Calculated properties

Hg2 Mg1 S1 Te2 (P3m1)
functional: DFT-r2SCAN
cell parameter a: 4.444 Å
lattice constant c: 10.93 Å
crystal density: 6.332 g/cm3
average nearest-neighbour interatomic distance: 2.695 Å

ordered Ge₀.₅Si₀.₅O₂ (Cmmm), -0.8% (010) biaxial strain
functional: WC
strain energy: 2.980 meV atom⁻¹
mean biaxial stress (tension positive): -6.596 GPa

MgSn8 (I4/mmm), on the lattice of MgIn8
functional: DFT-HSE06
calculated electronic band gap: 0.00 eV

Au1 Rh4 (I4/m)
functional: LAK
N(E) within ~0.4 eV of E_F: 1.402 states/eV per atom

S2 Sb1 Sc1 (P1), in the unit cell of ScBiS₂
functional: DFT-r2SCAN
lowest q = 0 optical phonon frequency ν_opt (minus sign if imaginary): 48.69 1/cm

Ga3 Hf1 Ti2 (P3̄m1)
functional: DFT-PBEsol
B_0: 117 GPa

N3 Nb1 Ta2 (Amm2)
functional: SevenNet-0 (machine-learned potential)
lowest q = 0 optical phonon frequency ν_opt (minus sign if imaginary): 99.31 1/cm

Fe2 In1 Y3 (P4/mmm)
functional: DFT (LDA)
net spin moment: 0.38 Bohr magnetons per atom